Simulation summary

DFT (r2SCAN) run on CdGa4Sb4S (space group R3m) finished: calculated density = 5.36 g cm⁻³, energy relative to the most stable decomposition products = 8 meV/atom, atomisation energy per atom = 2.89 eV/atom
DFT (r2SCAN) run on Ti4Cd2N (space group Fd-3m) finished: calculated density = 6.57 g cm⁻³, energy relative to the most stable decomposition products = 255 meV/atom, atomisation energy per atom = 4.08 eV/atom, density of states at the Fermi level = 0.60 per eV per atom
r²SCAN+rVV10 run on vysotskite (PdS) (space group P4_2/m) finished: calculated density = 6.69 g cm⁻³, energy relative to the most stable decomposition products = -128 meV/atom, atomisation energy per atom = 4.23 eV/atom [lab value: density = 6.7 g/cm³ (300 K), cohesive energy = 724 kJ/mol, or 3.75 eV per atom (heats of formation)]
DFT (r2SCAN) run on BaZn2O3 (space group Cmc21) finished: calculated density = 5.87 g cm⁻³, energy relative to the most stable decomposition products = 8 meV/atom, atomisation energy per atom = 4.30 eV/atom
r²SCAN+rVV10 run on KAg2SbS4 (space group I-42m) finished: calculated density = 4.26 g cm⁻³, energy relative to the most stable decomposition products = 8 meV/atom, atomisation energy per atom = 3.27 eV/atom
r²SCAN+rVV10 run on Sr2Zn3Ge (space group Fmmm) finished: calculated density = 5.07 g cm⁻³, energy relative to the most stable decomposition products = 49 meV/atom, atomisation energy per atom = 2.57 eV/atom, density of states at the Fermi level = 0.46 per eV per atom
DFT (r2SCAN) run on LiPd2Cu (space group P4/mmm) finished: calculated density = 8.99 g cm⁻³, energy relative to the most stable decomposition products = -20 meV/atom, atomisation energy per atom = 3.72 eV/atom, density of states at the Fermi level = 0.28 per eV per atom
DFT (r2SCAN) run on FeBe3 (space group Pm-3m) finished: calculated density = 4.03 g cm⁻³, energy relative to the most stable decomposition products = 12 meV/atom, atomisation energy per atom = 4.18 eV/atom, density of states at the Fermi level = 0.19 per eV per atom
DFT (r2SCAN) run on ZrSb (space group P6_3/mmc) finished: calculated density = 7.07 g cm⁻³, energy relative to the most stable decomposition products = 21 meV/atom, atomisation energy per atom = 4.91 eV/atom, density of states at the Fermi level = 0.41 per eV per atom
DFT (r2SCAN) run on SrRh3Ga2 (space group P6/mmm) finished: calculated density = 8.40 g cm⁻³, energy relative to the most stable decomposition products = -32 meV/atom, atomisation energy per atom = 4.67 eV/atom, density of states at the Fermi level = 0.44 per eV per atom
DFT (r2SCAN) run on L12 LaPd3, no spin finished: calculated density = 10.26 g cm⁻³, atomisation energy per atom = 4.88 eV/atom, density of states at the Fermi level = 0.23 per eV per atom
DFT (r2SCAN) run on La2Pd3Au4 (space group Fmmm) finished: calculated density = 12.76 g cm⁻³, energy relative to the most stable decomposition products = -4 meV/atom, atomisation energy per atom = 4.54 eV/atom, density of states at the Fermi level = 0.38 per eV per atom
DFT (r2SCAN) run on Tb4Rh7As6 (space group Im-3m) finished: calculated density = 10.24 g cm⁻³, energy relative to the most stable decomposition products = 4 meV/atom, density of states at the Fermi level = 0.41 per eV per atom
DFT (r2SCAN) run on Cu2MgSiSe2S2 (space group C2) finished: calculated density = 4.13 g cm⁻³, energy relative to the most stable decomposition products = 22 meV/atom, atomisation energy per atom = 3.88 eV/atom
r²SCAN+U run on Ni2CoTi3(PO4)6 (space group R3) finished: calculated density = 3.43 g cm⁻³, energy relative to the most stable decomposition products = 28 meV/atom
r²SCAN+rVV10 run on Ba4As2I (space group R-3m) finished: calculated density = 4.24 g cm⁻³, energy relative to the most stable decomposition products = 41 meV/atom, atomisation energy per atom = 3.81 eV/atom, density of states at the Fermi level = 0.24 per eV per atom
r²SCAN+rVV10 run on LaPd3Se4 (space group Pm-3n) finished: calculated density = 7.35 g cm⁻³, energy relative to the most stable decomposition products = -1 meV/atom, atomisation energy per atom = 4.53 eV/atom, density of states at the Fermi level = 0.41 per eV per atom
DFT (r2SCAN) run on InRhO3 perovskite finished: calculated density = 8.00 g cm⁻³, energy relative to the most stable decomposition products = 47 meV/atom, atomisation energy per atom = 4.60 eV/atom
r²SCAN+rVV10 run on LiMgAs (space group F-43m) finished: calculated density = 3.03 g cm⁻³, energy relative to the most stable decomposition products = -90 meV/atom, atomisation energy per atom = 3.05 eV/atom
DFT (r2SCAN) run on Dy2Ho2Ir3 (space group I2_13) finished: calculated density = 13.36 g cm⁻³, energy relative to the most stable decomposition products = 86 meV/atom, density of states at the Fermi level = 0.43 per eV per atom
DFT (r2SCAN) run on InAlN2 (space group Pmc21) finished: calculated density = 5.52 g cm⁻³, energy relative to the most stable decomposition products = 39 meV/atom, atomisation energy per atom = 4.72 eV/atom
DFT (r2SCAN) run on TiNi2 (space group I4/mmm) finished: calculated density = 7.52 g cm⁻³, atomisation energy per atom = 5.04 eV/atom, density of states at the Fermi level = 0.778 per eV per atom
r²SCAN+rVV10 run on Sr2MgSb2 (space group Cmc2_1) finished: calculated density = 4.36 g cm⁻³, energy relative to the most stable decomposition products = -29 meV/atom, atomisation energy per atom = 3.38 eV/atom
r²SCANh run on Ga15PN16 (space group Im-3m) finished: calculated density = 7.22 g cm⁻³, energy relative to the most stable decomposition products = 565 meV/atom
DFT (r2SCAN) run on Ba3La4O9 (space group R3) finished: calculated density = 5.84 g cm⁻³, energy relative to the most stable decomposition products = 55 meV/atom, atomisation energy per atom = 6.25 eV/atom
DFT (r2SCAN) run on Ti3GeC2 MAX phase finished: calculated density = 5.42 g cm⁻³, energy relative to the most stable decomposition products = -9 meV/atom, atomisation energy per atom = 6.48 eV/atom, density of states at the Fermi level = 0.33 per eV per atom [lab value: density = 5.55 g/cm³]
DFT (r2SCAN) run on Sm2O3 (space group C2/m) finished: calculated density = 7.74 g cm⁻³, energy relative to the most stable decomposition products = 14 meV/atom [lab value: density = 7.74 g/cm³ (B, monoclinic)]
DFT (r2SCAN) run on MgPd6In (space group I4mm) finished: calculated density = 10.35 g cm⁻³, energy relative to the most stable decomposition products = 6 meV/atom, atomisation energy per atom = 4.07 eV/atom, density of states at the Fermi level = 0.76 per eV per atom
r²SCAN+U run on alpha-AgVO3 finished: calculated density = 4.75 g cm⁻³, energy relative to the most stable decomposition products = 7 meV/atom [lab value: AgVO3 (orthorhombic): density = 5200 kg/m³, or 5.2 g/cm³]
DFT (r2SCAN) run on Hf4CoGe (space group P4/mcc) finished: calculated density = 12.56 g cm⁻³, energy relative to the most stable decomposition products = 69 meV/atom, atomisation energy per atom = 6.10 eV/atom, density of states at the Fermi level = 1.13 per eV per atom
DFT (r2SCAN) run on PdGe2 (space group Pnnm) finished: calculated density = 7.92 g cm⁻³, energy relative to the most stable decomposition products = 103 meV/atom, atomisation energy per atom = 4.13 eV/atom, density of states at the Fermi level = 0.34 per eV per atom
DFT (r2SCAN) run on Mg2ZnBN3 (space group P6_3/mmc) finished: calculated density = 3.27 g cm⁻³, energy relative to the most stable decomposition products = 12 meV/atom, atomisation energy per atom = 4.50 eV/atom